First-principles data

Formula, Space group, System, Theory, Remark, "Activation energy for Ir-vacancy-mediated diffusion at equilibrium under Ir-rich conditions, referenced to the most stable site [eV]", "Equilibrium activation energy Q for diffusion via Ir vacancies in the Si-rich limit, measured from its lowest-energy site [eV]"
orthorhombic IrSi, Pnma, "tungsten impurity atoms dissolved, chemical-potential range limited by precipitation of the pure elements or by vacancies forming spontaneously, without other compounds as competing phases", RPBE on r2SCAN geometries, the same calculation in r2SCAN missed its lab check; this route is in doubt, 5.24, 3.22